DFT (LDA) predicts that AgC2N3 (space group Cmcm) (remark: doubtful: it includes the strain energy of another functional's geometry) has an energy of formation of 0.31 eV per atom.